amorphous InGaZnO4 (cooled at 270 K/ps), O atom (bonded to 2 In and 2 Zn; 2.78 Å from the defect) at an O vacancy (charge +2; the missing O was bonded to 1 In, 1 Ga and 2 Zn; nearest metals In at 2.4 Å, Zn at 2.4 Å, Ga at 2.6 Å, Zn at 3.0 Å and Zn at 3.2 Å); DFT (r2SCAN) (remark: such values missed their lab check; a learned potential made the glass); ¹⁷O quadrupole coupling C_Q (eQV_zz/h) 2.48 MHz; asymmetry ηQ of the quadrupole coupling tensor 0.64